compound  symmetry  case  theory  remark  result
Si(100)-(2×1):F with one F on each dimer atom  -  etch step F(g) → F (on its neighbour Si), with the surface's Si-Si parted (the first reaction of F• near the Si-Si back bond of (*Si)2SiF2; once the site has reacted with 1 F2), periodic surface cell, 1.18 nm² in area  r²SCAN+rVV10  this method missed its lab check on barriers; another bond may react more easily; no saddle was found; semilocal DFT tends to lower or remove radicals' barriers  forward activation energy, relative to the initial state (IS) 0.00 eV
[Ta(C₃H₂O₄)(C₃H₃O₄)(OH)₂(H₂O)] species in an aqueous medium  -  octahedral, singlet, ligand bound by 3 carboxyl O, protonated at carboxyl O; ligand, in any protonation state: malonate  ωB97M-V/SMD//B3LYP-D4 with 12 explicit outer waters  -  net IAO charge on the outer-sphere waters 0.15 e
CF4 adsorbed on β-Si3N4(0001) with 6.0 OH and 6.0 NH per nm²  -  coverage 0.67 per nm², intact  ωB97M-V//r²SCAN+rVV10  not checked against measurements; the surface is metastable, as it has a lower form  adsorption energy (negative if bound) -0.27 eV
indium cluster containing 5 atoms, supported on tungsten(110)  -  most favorable lying-down configuration  r²SCAN+rVV10  -  minimum In–In distance within the cluster 2.93 angstrom; shortest distance to a surface W atom 2.79 angstrom; total Bader charge of the cluster 0.16 e; net spin magnetization of the cluster by Hirshfeld partitioning 0.0 μ_B; adhesion energy from a single-point free-cluster reference at the supported geometry (positive if bound) 11.11 eV
Au single atom + V_Se(top) in free-standing 1H-MoSe₂ monolayer  -  -  rev-vdW-DF2 on r²SCAN+rVV10 geometries  the same calculation in r2SCAN+rVV10 missed its lab check  E_sheet + E_free atom − E_sheet+atom at the most stable site 3.07 eV; ETS − E_free atom for penetration through the sheet 2.06 eV; energy relative to an adatom on the pristine sheet at its deepest site -2.13 eV; energy change from an adatom on the pristine sheet to the transition state for crossing the sheet 3.00 eV
H adatom on Si-precovered tetragonal MoSi₂(112) (Si termination plus 14.5 Si adatoms/nm²)  -  slab area 1.24 × 10⁻¹⁴ cm² per cell  rev-vdW-DF2  the layer is metastable  net Bader charge of the adsorbate -0.63 e; work function shift upon adsorption -0.01 eV; highest harmonic vibrational frequency of the adsorbate 2053 1/cm
gaseous IrMeF  -  name: fluoro(methyl)iridium  CCSD(T)//ωB97X-D3(BJ)  not checked against measurements; includes a large, rough spin-orbit shift; a ground state's spin is unsure  EA (adiabatic, to the rearranged anion) 2.52 eV
O vacancy with added NH near the interface of amorphous HfO₂ on amorphous In₂O₃  -  d_int = 5.4 Å (in a-HfO₂, from interface #1)  HISS  one site in one model; shallow levels aren't counted; the passivant doesn't stay bonded at the defect; a nearby site is lower; a lower state of another sort isn't counted; includes a wider rearrangement of the stack  lowest-formation-energy charge state with the Fermi level at the valence band edge of amorphous In₂O₃ 4 e; stable charge state at the CBM of amorphous In₂O₃ 0.00 e
non-crystalline In–Ga–Zn oxide with [In]:[Ga]:[Zn] = 1:3:2  -  Ga atom (neighbours O at 1.83, 1.83, 1.92 and 2.02 Å; nearest metal Zn at 2.89 Å; 2.49 Å from the defect) at an O vacancy (charge +2; the missing O was bonded to 1 In and 3 Ga; nearest metals Ga at 2.2 Å, In at 2.3 Å, Ga at 2.5 Å, Ga at 2.6 Å and Ga at 3.0 Å)  LAK ΔSCF on r²SCAN geometries  not checked against measurements; a learned potential made the glass; without the cell's charged background, about 0.2 eV higher per unit of positive charge  EB(Ga 2p) − ⟨EB(Ga 2p, defect-free film)⟩ 0.59 eV
single water molecule incorporated molecularly or as two hydroxyl groups in amorphous indium gallium zinc oxide (In:Ga:Zn = 2:1:1)  -  at a site beside a void where it rests at charge 0 as two hydroxyls, with O bonded to In at 2.14 Å, In at 2.14 Å, and O bonded to Zn at 2.06 Å, In at 2.12 Å, Fermi level at the conduction band minimum, against water vapour  r2SCAN  a learned potential made the glass; not checked against measurements, and a related check on crystals missed; without dispersion; one site in one model  E_f (q = 0) -1.21 eV
the reaction OOH* → O2* + H* on Rh(111)  -  -  harmonic transition-state theory on RPBE//rev-vdW-DF2  a bond is so stretched that an adsorbate may be little more than its pieces; the barrier may be far too high, as the path may not begin at the reactant's lowest pose; only an estimate, as no saddle converged  log10 of the forward rate constant in s⁻¹ at 200 °C 6.4; log10 of the forward rate constant in s⁻¹ at 300 °C 7.2; log10 of the forward rate constant in s⁻¹ at 400 °C 7.8
first intermediate of Y–O bond scission in Y(OH)₂(H₂O)-OY(OH)₂(H₂O) (Y₂O₃ cluster model) by H₃PO₄ in water  -  3 further explicit waters, etchant at 1 mol/L, a path on which the metal first binds the new group; at this point: with the bond whole and a new group other than water on the metal  B3LYP-D4/C-PCM  -  Y-O bond distance (bond to the leaving group) 2.253 angstrom
gas-phase ion-pair formation e⁻ + AlHMeCl → AlHCl⁺ + CH3⁻ + e⁻  -  -  ωB97M-V//ωB97X-D3(BJ)  not checked against measurements  0 K thermochemical threshold energy 10.88 eV
reaction Ti(NH3)CpCl3* → Ti(HCl)(NH2)CpCl2* on N/Ti-terminated TiN(100)  -  -  harmonic transition-state theory on rev-vdW-DF2  this method missed its lab check on barriers; probably too high; only an estimate, as no saddle converged  log10 of the forward rate constant in s⁻¹ at 200 °C -14.5; log10 of the forward rate constant in s⁻¹ at 300 °C -9.2; log10 of the forward rate constant in s⁻¹ at 400 °C -5.5; log10 of the reverse rate coefficient in s⁻¹ at 300 °C -0.4
AlClF* on Al/Ir-terminated IrAl(110)  -  -  rev-vdW-DF2  -  minimum bond length from adsorbed-species aluminum to surface iridium 2.53 angstrom; shortest Al_ads–Al_surf distance 2.71 angstrom; minimum bond length from adsorbed-species fluorine to surface aluminum 1.92 angstrom; d(Al–Cl) in the adsorbate 2.10 angstrom; d(Al–F) in the adsorbate 1.81 angstrom
the aqueous conversion of [Y(OH)4(H2O)2]⁻ (distorted octahedral, singlet) to [Y(OH)4(H2O)]⁻ (trigonal bipyramidal, singlet)  -  balanced by liquid water  LC-ωPBE-D3(BJ)/SMD//B3LYP-D4 with no outer waters  not checked against measurements  change in standard Gibbs free energy at 25 °C -14.5 kJ/mol
4H-silicon carbide  -  B incorporated on the C sublattice, 4H polytype, charge 0, spin 1/2, on the quasi-cubic site of C, about C1 symmetry, nucleus: Si with 4 C at 1.88 to 1.90 Å, 4.77 Å from the atom with the most spin, mean of 2 alike  DD-PBE0 on HSE06 geometries  -  ∫(ρ↑ − ρ↓) dV over the atom's Voronoi cell 0.013 electrons
isolated neutral Na–Cs atom pair  -  vs. Ecm, classical scattering on the repulsive part of V(r), lowest state found  scalar-relativistic ωB97M-V  not checked against measurements; the basis may hold a barely bound electron too tightly  elastic momentum-transfer cross section Qm at 3000 eV 0.528 Å²
adsorbate-free Mo(110)  -  C atom (bonded to 3 H and Si; one of 3 alike) of intact adsorbed SiMe3(OEt), θ = 0.89 nm⁻²  PBEsol ΔSCF on r²SCAN+rVV10 geometries  not checked against measurements; the hole is probably overscreened in this small cell; a charge-transfer final state, so the main line may lie higher  core-level C 1s binding-energy shift (relative to C bonded to 3 H and Si in gaseous SiMe3(OEt), after adding the adsorbate-free surface's work function) 0.24 eV
the aqueous equilibrium [WO(C6H6O7)(OH)2] ⇌ [WO2(C6H6O7)(OH)]⁻ + H⁺  -  ligand, in any protonation state: citrate  PBE0-D3(BJ)/SMD//B3LYP-D4 with 12 explicit outer waters  the same calculation in ωB97M-V/SMD missed its lab check; the method's mean absolute error on like measurements is 2.2 log units  pKa (25 °C) -0.7
PbS  Fm-3m  (110) surface, 16.9 Å slab, with a stepped cut in a cell of 5.98 × 8.45 Å, for the Pb atom 0.02 Å below the outermost atom  r2SCAN  may depend on the slab's thickness  Bader charge 1.00 e; closest Pb-S contact 2.726 angstrom
first intermediate in the aqueous cleavage of the Si-Ge bond of Si(GeH3)(OH)2-GeH3 (a cluster model of SiGe) by HF with H3O⁺  -  3 further explicit waters, etchant at 1 mol/L, its parts already together, associative path; at this point: adduct  ωB97M-V/SMD//B3LYP-D4  -  Wiberg bond index of the Si–Ge bond to the leaving group 0.75; charge of the central Si in Knizia's intrinsic atomic orbital scheme 1.30 e; leaving Ge atom charge (IAO) -0.02 e; WBI of the newly formed Si–F bond 0.42
wurtzite GaN  P63mc  Co on Ga's site, in its lowest form at each charge  r2SCAN  not checked against measurements  (0/-) defect level above the top of the valence band 1.28 eV; rate of change with pressure of ET − EV for the (0/-1) level 9 meV/GPa; d[EC − ε(0/-1)]/dP 27 meV/GPa
non-crystalline In–Ga–Zn oxide with [In]:[Ga]:[Zn] = 2:2:1  -  O atom (bonded to 2 Ga and 1 Zn at 1.82 to 1.98 Å), quenched, defect-free, sample ID 4  LAK on r²SCAN geometries  such values missed their lab check; a learned potential made the glass  ¹⁷O quadrupole coupling C_Q (eQV_zz/h) 4.74 MHz